Calculated properties

At the HSE06 level, a regular As-As bond with added H and F near the interface of Al2O3 on As-terminated In0.5Ga0.5As(001) (at a depth of 1.2 Å in In0.5Ga0.5As, measured from interface 1 between its upper As-terminated (001) face and Al2O3) (remark: one site in one model; includes a wider rearrangement of the stack; not checked against measurements) shows a passivation reaction energy (negative = exothermic) with H2 and F2 molecules as reservoirs, E_F at mid-gap of In0.5Ga0.5As of -4.42 eV and a passivation reaction energy (negative if exothermic) from HF (Fermi level at mid-gap of In0.5Ga0.5As) of -1.52 eV.